Computed values

Task: estimate the AM05 result for CsHS(101) (space group I4/m) (slab thickness = 18.0 Å).
Answer: E_vac − E_CBM 0.47 eV

Q: What does GGA-PBEsol give for an Ag_Zr center (8-fold site) in Zr3GeO8 (space group I-42m) (on 1 of 6 sublattice sites)?
A: The computed maximum gap around the Fermi energy is 3.419 eV and the computed energy separation between the highest filled and lowest empty states is 0.000 eV.

Q: What does HSE06 hybrid DFT give for a v_Ni[0] center (site 5 of 5) in LaScNi10 (space group Pmmm) (24-site supercell, all Δμ = 0 relative to the elemental phases) (remark: doubtful: it includes the strain energy of another functional's geometry)?
A: The formation energy is 1.25 eV.

Q: What does HISS give for a v_Ca[0] center (site 2 of 4) in Ca6RhPt (space group Amm2) (periodic cell with 24 atoms)?
A: The mean density of states in a window of roughly ±0.4 eV centred on EF is 0.468 states/eV per atom.

Q: What does PET-OMat-S (machine-learned potential) give for a Rh_Co center (site 2 of 3) in Ti3IrCo2 (space group P-3m1) (on 1 of 12 sublattice sites)?
A: The substitution energy is -0.57 eV.

Q: What does HSE12 give for Sc8AgGa2(110) (space group C2/m) (slab thickness = 13.3 Å)?
A: The work function is 3.28 eV.

Q: What does r²SCAN+D3(BJ)-ATM give for a Va_Pd[0] center (site 2 of 5) in VPd14Ga (space group P4/mmm) (periodic cell with 32 atoms)?
A: The mean density of states in a window of roughly ±0.4 eV centred on EF is 1.102 states/eV per atom, the spin polarization P close to the Fermi level is 20.20 % and the largest atomic spin magnetic moment is 1.692 μ_B.

Q: What does HSE06 hybrid DFT give for a neutral Rh-on-La antisite in La3Rh2AgIn3 (space group P31m) (27-atom cell) (remark: doubtful: the average over energy may be far from the value at the Fermi level itself, and can even change the other way)?
A: The mean density of states in a window of roughly ±0.4 eV centred on EF is 0.486 states/eV per atom.

Q: What does r2SCAN meta-GGA give for SrNi2Zn3 (space group Cmcm)?
A: The volume is 16.9 Å^3/atom.

Q: What does PBEsol+DMFT give for Bi2Pd (space group Fm-3m)?
A: The max. long-lived d moment (PM state) is 0.012 μ_B, the highest instantaneous on-site magnetic moment of the d electrons is 0.694 μ_B and the quasiparticle mass enhancement 1/Z is 1.008.

Q: What does HSE06 hybrid DFT give for a Ti_Pd center in A15 V3Pd (space group Pm-3n) (on 1 of 8 sublattice sites)?
A: The mean density of states in a window of roughly ±0.4 eV centred on EF is 0.697 states/eV per atom.

Task: estimate the r2SCAN meta-GGA result for a v_In[0] center (site 2 of 3) in Sc3In5 (space group Cmmm) (periodic cell with 32 atoms).
Answer: mean density of states in a window of roughly ±0.4 eV centred on EF 0.613 states/eV per atom